According to DFT (PBEsol), Hf2CuAl (No. 123) has a N(E) within ~0.2 eV of E_F of 0.617 states/eV per atom, a ⟨v_F⟩ of 3.907 10⁵ m/s, a G_Hill of 56.27 GPa, an E_VRH of 147.0 GPa, a C11 of 179.1 GPa and a C12 of 90.73 GPa.
At the WC level, Nb (Im-3m) (at 6 GPa) shows a N(E) within ~0.2 eV of E_F of 1.447 states/eV per atom and a ⟨v_F⟩ of 5.850 10⁵ m/s.